## Zn2Cu4Si2Te7Se [P1, triclinic]
HSE06 hybrid DFT results
formation energy: -0.33 eV/atom

## orthorhombic tungsten(IV) telluride, 2D form, 1 layer thick
rev-vdW-DF2 results
formation energy: 0.08 eV/atom